- InGaZnO4 (amorphous, low density, 5.24 g/cm³), O atom (bonded to 1 In, 2 Ga and 1 Zn; 3.80 Å from the defect) at an O vacancy (charge +2; the missing O was bonded to 1 Ga and 2 Zn; nearest metals Zn at 1.9 Å, Zn at 2.0 Å, Ga at 2.2 Å, Zn at 3.3 Å and Ga at 3.5 Å): HSE06 on r2SCAN geometries (remark: such values missed their lab check; a learned potential made the glass) C_Q(¹⁷O) 3.97 MHz